Within r²SCAN shifted to the HSE06 gap, Lu2Si2O7 [P-1] is found to have a n(589 nm) at 38° from c of 1.80, a principal refractive index at 589 nm (17° from b) of 1.81 and a refractive index at 589 nm for light polarized at 40° to a of 1.83.
Within r²SCAN, cubic Ba3Rh4Zn4 [I-43m] is found to have a shear modulus of 31.8 GPa, a modulus of elasticity in tension of 83.1 GPa, a Poisson coefficient of 0.31, a calculated density of 7.36 g/cm³, a bulk modulus B of 72.0 GPa and a universal anisotropy index A^U of 0.17.
trigonal RbNiIrCl6 [P312] was studied in r²SCAN+U+rVV10, where its Cl 3p PDOS per atom integrated over occupied states equals 5.5 and its Cl 3p-band center vs. VBM (occupied states) equals -3.22 eV.
Within r²SCAN, hexagonal Mg3RhPd2In3 [P-62m] is found to have a Rh 4d projected DOS at the Fermi level (states/eV per Rh atom) of 0.74, a Pd 4d projected DOS at the Fermi level (states/eV per Pd atom) of 0.14, an In 5s projected DOS at the Fermi level (states/eV per In atom) of 0.088 and an In 5p projected DOS at the Fermi level (states/eV per In atom) of 0.46.
antifluorite Rh2As was studied in r²SCAN, where its Rh 4d PDOS per atom integrated over occupied states equals 8.3, its DOS-weighted average of E − EF over occupied Rh 4d states equals -2.62 eV, its As 4s PDOS per atom integrated over occupied states equals 1.5, its DOS-weighted average of E − EF over occupied As 4s states equals -12.65 eV, its As 4p PDOS per atom integrated over occupied states equals 3.3 and its DOS-weighted average of E − EF over occupied As 4p states equals -5.34 eV.
trigonal BiPtSe [P3m1] was studied in r²SCAN, where its real part of the relative permittivity at 633 nm equals 0.91 and its imaginary permittivity ε″ at 633 nm equals 18.
monoclinic InGeF7 [P21] was studied in r²SCAN, where its K/μ equals 1.42, its longitudinal speed of sound equals 4.60 km s⁻¹, its shear-wave speed cs equals 2.77 km s⁻¹, its average sound velocity equals 3.07 km s⁻¹, its Debye characteristic temperature equals 396 K and its minimum phonon thermal conductivity equals 1.1 W/(m K).
Y4AgIn [P4/mmm] was studied in r²SCAN, where its mean Bader charge on yttrium atoms equals 0.99 e, its mean Bader charge on silver atoms equals -1.74 e and its mean Bader charge on indium atoms equals -1.65 e.